| Formula | Symmetry | Method | Energy of formation [eV per atom] |
|---|---|---|---|
| GeW5 | Cmmm | DFT-PBEsol | 0.17 |
| HgMg3Se8Zn4 | P3m1 | DFT-r2SCAN | -0.98 |